crystal & space group & functional & net moment [μB per atom] \\
\hline
NaLaSb2 & P4/nmm & r2SCAN+rVV10 & 0.00 \\
Li2CeI2Cl4 & C2/m & r2SCAN+rVV10 & 0.00 \\